According to hybrid DFT (HSE06), Ga2S2Te (I41md) has a calculated minimum direct energy gap of 3.204 eV.
At the hybrid DFT (HSE06) level, K5AuO2Te (P4/mmm) shows a calculated minimum direct energy gap of 2.599 eV.
At the hybrid DFT (HSE06) level, H6IrKLiRb (F-43m) shows a calculated minimum direct energy gap of 4.894 eV.
At the N12-SX level, CdHfO3 (R-3) shows a calculated minimum direct energy gap of 4.942 eV.
According to mBEEF, B2NP (P-4m2) ((110) plane strained biaxially by -1.5%) has a calculated minimum direct energy gap of 1.492 eV.
According to DFT (LDA), Hg2MgSe5Zn2 (Imm2) has a calculated minimum direct energy gap of 0.148 eV.
At the optPBE-vdW level, BeGe2N4Zn (I-4) shows a calculated minimum direct energy gap of 2.239 eV.
According to hybrid DFT (HSE06), silver lanthanum molybdate (I-4) ((001) plane strained biaxially by +1.5%) has a calculated minimum direct energy gap of 4.088 eV.